DFT results

Q: What does DFT-HSE06 give for the (110) surface of CoNi<sub>2</sub>Sn<sub>4</sub> intermetallic (space group C2/m) (7.6 Å film)?
A: The density of states within about 0.2 eV of the Fermi energy is 0.494 states/eV per atom.

Task: estimate the r2SCAN+D3(BJ) result for NbRb<sub>2</sub>O<sub>3</sub>F (space group I4mm).
Answer: V/N 16.3 A^3/atom

Task: estimate the BEEF-vdW result for the (11-20) Ga<sub>4</sub>N<sub>3</sub>P surface (space group R3m) (5.0 Å film) (remark: doubtful: it includes the strain energy of another functional's geometry).
Answer: surface formation energy 1.03 J m-2

Task: estimate the EAM (force field) result for CoPt<sub>8</sub> intermetallic (space group I4/mmm).
Answer: bulk modulus B<sub>0</sub> 288 GPa

Q: What does DFT-r2SCAN give for a neutral As monovacancy (V<sub>As</sub>) (9-fold site) in ScRh<sub>6</sub>As<sub>4</sub> (scandium rhodium arsenide) (space group P-6m2) (33-atom cell)?
A: The mean radial shift ⟨Δr⟩ of the defect's first neighbours (negative if inward) is -0.096 Å and the maximum change in position of a host atom is 0.238 Å.

Task: estimate the DFT-r2SCAN result for a neutral Ti-on-Ni antisite in TiNiGe (space group P4/nmm) (24-atom cell).
Answer: density of states within about 0.4 eV of the Fermi energy 0.606 states/eV per atom

Task: estimate the PET-MAD-S 1.6 (machine-learned potential) result for the (101) surface of Ba<sub>2</sub>RhPdGa intermetallic (space group P4/nmm) (8.5 Å film).
Answer: surface formation energy 0.71 J m-2

Q: What does HISS+SOC give for the (001) surface of TaNi intermetallic (space group P4/nmm) (5.8 Å film)?
A: The work function is 4.50 eV.

Task: estimate the DFT-r2SCAN result for the (110) surface of CoNiZn<sub>2</sub> intermetallic (space group Fm-3m) (6.0 Å film).
Answer: net spin moment 0.37 Bohr magnetons per atom

Q: What does DFT-PBEsol give for Sc<sub>2</sub>BiO<sub>2</sub> (scandium bismuth oxide) (space group I4/mmm)?
A: The elastic stiffness coefficient c<sub>33</sub> is 130.0 GPa, the elastic stiffness coefficient c<sub>44</sub> is 20.71 GPa, the isotropic Poisson ratio (VRH) is 0.300, the v<sub>L</sub> (polycrystal) is 4.556 km s⁻¹, the v<sub>t</sub> (polycrystal) is 2.434 km s⁻¹ and the Debye temperature Θ<sub>D</sub> from the average sound velocity is 316.5 K.

Q: What does r2SCAN+D3(BJ)-ATM give for magnesium zirconate (MgZrO<sub>3</sub>) (space group R-3)?
A: The computed minimum direct energy gap is 5.124 eV.

Q: What does DFT-r2SCAN give for the (100) surface of SrAuGa<sub>2</sub>Sn intermetallic (space group Imm2) (8.7 Å film)?
A: The work function is 3.87 eV.